Calculated properties

HSE06 ΔSCF on r2SCAN+rVV10 geometries predicts that a C atom (in a molecule with no bond to the surface; bonded to 3 H and N) of intact adsorbed HNEtMe on hydroxylated α-cristobalite SiO$_{2}$(101) (single silanols, 4.9 OH/nm²) (surface concentration Γ = 0.61 nm⁻²) (remark: its lab check passed, but had no case like this; at best metastable, as a reacted form is lower) has a binding energy E$_{b}$ of the carbon 1s level with respect to the vacuum level of the surface without adsorbates (calibrated to one measured line) of 291.70 eV.